First-principles data

According to HSE06 on r2SCAN geometries, a Zn atom (neighbours O at 1.91, 1.94, 2.07 and 2.11 Å; nearest metal Zn at 2.84 Å; 5.12 Å from the defect) at an O vacancy holding two H (charge +1; as H2; the missing O was bonded to 1 In, 1 Ga and 1 Zn; nearest metals In at 2.1 Å, Zn at 2.4 Å, Zn at 2.9 Å, Ga at 3.0 Å and Ga at 3.2 Å) in amorphous InGaZnO4 cooled from the melt at 3 K/ps (remark: not checked against measurements; a learned potential made the glass; it may ionize in a larger cell; the isotropic part lacks core polarization; this form is never the stable one in HSE06) has a ⁶⁷Zn Fermi contact coupling constant of 38.2 MHz, a ⁶⁷Zn hyperfine tensor eigenvalue closest to zero of 37.5 MHz, an intermediate-magnitude principal value of the ⁶⁷Zn hyperfine tensor of 37.5 MHz and a principal value of A(⁶⁷Zn) with the largest magnitude of 39.6 MHz. At the HSE06 on r2SCAN geometries level, a Zn atom (neighbours O at 1.91, 1.96, 2.01 and 2.17 Å; nearest metal Zn at 2.94 Å; 3.06 Å from the defect) at interstitial H (charge 0; as H on metal; nearest metals Zn at 1.7 Å, Zn at 1.8 Å, Zn at 3.1 Å, Zn at 3.3 Å and Ga at 3.3 Å) in a-Ga-Zn-O (cation ratio Ga:Zn = 1:5) (remark: a learned potential made the glass; the structure isn't a minimum in HSE06; the isotropic part lacks core polarization; this form is never the stable one in HSE06) shows a ⁶⁷Zn Fermi contact coupling constant of -7.1 MHz, a ⁶⁷Zn hyperfine tensor eigenvalue closest to zero of -6.3 MHz, an intermediate-magnitude principal value of the ⁶⁷Zn hyperfine tensor of -7.0 MHz and a principal value of A(⁶⁷Zn) with the largest magnitude of -7.9 MHz. At the LAK on r2SCAN geometries level, a Zn atom (neighbours O at 1.94, 1.99, 2.07 and 2.08 Å; H at 1.86 Å; nearest metal Zn at 2.90 Å; 1.86 Å from the defect) at an O vacancy holding two H (charge +1; as two H on metals; the missing O was bonded to 1 Ga and 2 Zn; nearest metals Ga at 1.9 Å, Zn at 2.0 Å, Zn at 2.2 Å, Zn at 3.2 Å and Ga at 3.3 Å) in amorphous In-Ga-Zn oxide (In:Ga:Zn = 1:1:2) (remark: a learned potential made the glass; the structure isn't a minimum in HSE06; the isotropic part lacks core polarization; this form is never the stable one in HSE06) shows a ⁶⁷Zn Fermi contact coupling constant of -28.7 MHz, a ⁶⁷Zn hyperfine tensor eigenvalue closest to zero of -16.4 MHz, an intermediate-magnitude principal value of the ⁶⁷Zn hyperfine tensor of -31.8 MHz and a principal value of A(⁶⁷Zn) with the largest magnitude of -37.9 MHz. At the LAK on r2SCAN geometries level, a Zn atom (neighbours O at 1.91, 1.94, 1.96 and 2.00 Å; H at 1.98 Å; nearest metal Zn at 2.91 Å; 1.98 Å from the defect) at interstitial H (charge 0; as H on metal; nearest metals Zn at 1.8 Å, Zn at 1.8 Å, Zn at 2.0 Å, Zn at 2.6 Å and Ga at 2.8 Å) in a-Ga-Zn-O (cation ratio Ga:Zn = 1:2) (remark: a learned potential made the glass; the structure isn't a minimum in HSE06; the isotropic part lacks core polarization; this form is never the stable one in HSE06) shows a ⁶⁷Zn Fermi contact coupling constant of -27.2 MHz, a ⁶⁷Zn hyperfine tensor eigenvalue closest to zero of -14.8 MHz, an intermediate-magnitude principal value of the ⁶⁷Zn hyperfine tensor of -32.0 MHz and a principal value of A(⁶⁷Zn) with the largest magnitude of -34.8 MHz. According to LAK on r2SCAN geometries, a Zn atom (neighbours O at 2.00, 2.01 and 2.03 Å; nearest metal Zn at 2.83 Å; 2.19 Å from the defect) at an O vacancy holding one H (charge 0; as H on metal; the missing O was bonded to 1 Ga and 3 Zn; nearest metals Zn at 1.8 Å, Ga at 1.9 Å, Zn at 2.2 Å, Zn at 2.7 Å and Zn at 3.5 Å) in amorphous In-Ga-Zn-O (In:Ga:Zn = 1:3:6) (remark: not checked against measurements; a learned potential made the glass; it may ionize in a larger cell; the isotropic part lacks core polarization; this form is never the stable one in HSE06) has a ⁶⁷Zn Fermi contact coupling constant of 128 MHz, a ⁶⁷Zn hyperfine tensor eigenvalue closest to zero of 122 MHz, an intermediate-magnitude principal value of the ⁶⁷Zn hyperfine tensor of 124 MHz and a principal value of A(⁶⁷Zn) with the largest magnitude of 138 MHz.